Calculated properties

Fm-3m Ag(111) on R-3 Y6WO12(10-11)
functional: r2SCAN+rVV10 with HSE06 band edges
remark: this method failed a lab check: a barrier's change between two metals on one substrate
n-type SBH: 1.55 eV
p-type SBH: 2.86 eV